{"formula": "amorphous phase of InGaZnO4 (270 K/ps quench)", "case": "Zn atom (bonded to 5 O; to 4 O without the defect; 3.69 Å from the defect) at an O vacancy (charge 0; the missing O was bonded to 1 In, 1 Ga and 2 Zn; nearest metals Zn at 1.7 Å, Zn at 1.7 Å, Ga at 1.7 Å, In at 2.4 Å and In at 3.4 Å)", "xc": "r²SCAN", "remark": "such values missed their lab check; a learned potential made the glass; includes a lasting rearrangement of the glass", "quadrupole coupling C_Q of ⁶⁷Zn [MHz]": -34.9, "field-gradient asymmetry η": 0.83}